Calculated properties

Crystal & Case & Functional & Remark & Shift in P 2p3/2 core ionisation energy relative to phosphorus attached to 3 H in PH3 gas [eV] \\
\hline
aminated (001) surface of monoclinic HfO2 with 3.8 bridging NH2 and 3.8 bridging OH groups per nm² & P atom (bonded to 3 H, and to Hf of the surface) of intact adsorbed PH3, coverage 0.95 per nm² & HSE06 ΔSCF on r²SCAN+rVV10 geometries & not checked against measurements; the surface is metastable, as it has a lower form & -0.87 \\